Simulation summary

Within r²SCAN+rVV10, a film of InGaSb2(100) [zincblende (110)] on rhombohedral BaTiO3(11-20) is found to have a separation work of 0.60 J/m², a minimum atom–atom distance between film and substrate of 1.87 Å and a dipole-induced potential shift at the interface of 0.69 eV.
Within r²SCAN+rVV10, a film of Ga2AsP(100) [zincblende (110)] on CaS(100) is found to have a separation work of 0.36 J/m², a minimum atom–atom distance between film and substrate of 2.49 Å and a dipole-induced potential shift at the interface of 1.16 eV.
a film of LuMg(110) on Li3P(0001) was studied in r²SCAN+rVV10 (remark: this method failed a lab check: work of separation), where its separation work equals 0.82 J/m².
Within r²SCAN+rVV10, a film of MgMoN2(0001) on NiTiO3(0001) is found to have a separation work of 3.27 J/m² and a minimum atom–atom distance between film and substrate of 2.06 Å.
Within r²SCAN+rVV10, I-4 Ni3P(110) on Pm-3m BaNbO3(100) is found to have a separation work of 1.85 J/m², a minimum atom–atom distance between film and substrate of 1.98 Å and a work function of the film minus that of the substrate of 2.50 eV.
Within r²SCAN+rVV10, a film of InS(010) on cubic GaN(110) is found to have a separation work of 1.83 J/m², a minimum atom–atom distance between film and substrate of 2.22 Å and a dipole-induced potential shift at the interface of 1.64 eV.
a film of CuAu(101) on ZrO2(001) (baddeleyite structure) was studied in r²SCAN+rVV10 (remark: this method failed a lab check: a work of adhesion's change between two substrates), where its ideal work of separation (W_sep) equals 1.07 J/m², its work of adhesion (capped at twice the metal surface energy) equals 1.07 J/m² and its Young's contact angle equals 104 degrees.
P63/mmc BaAgSb(10-10) on P42/mnm ZnF2(100) was studied in r²SCAN+rVV10, where its separation work equals 1.36 J/m², its minimum atom–atom distance between film and substrate equals 2.59 Å and its dipole-induced potential shift at the interface equals -1.02 eV.